First-principles data

According to r2SCAN, the (100) surface of HB3O5 (P21) has an ionization energy of 8.72 eV.